mBEEF run on Pb₂CdSSe₂(110) surface in I4mm, d_slab = 11.9 Å finished: ionization energy = 4.76 eV
r²SCAN run on LuScPd₂ in Immm finished: volume = 18.9 Å³ per atom
PBEsol run on Li₄Si₂Se₃S₃ in P1 (remark: doubtful) finished: electron effective mass = 0.52 electron masses
PBEsol+SOC run on UCuSb₂(101) surface in P4/nmm, d_slab = 3.9 Å finished: work function = 4.34 eV